DFT results

compound & case & method & remark & mean relative energy of all O-site configurations vs. the lowest-energy structure found, charge +1 [eV] & energy standard deviation across all O sites, charge +1 [eV] \\
\hline
hydrogen interstitial (H_i) in a-In-Sn-Zn-O with In:Sn:Zn = 1:1:1 & independent structural model 5 with 150 atoms & r2SCAN meta-GGA & a learned potential made the glass; not checked against measurements & 0.87 & 0.39 \\
H_i in a-Sn-Zn-O (Sn:Zn = 1:2) & independent structural model 5 with 154 atoms & r2SCAN meta-GGA & a learned potential made the glass; not checked against measurements & 0.72 & 0.35 \\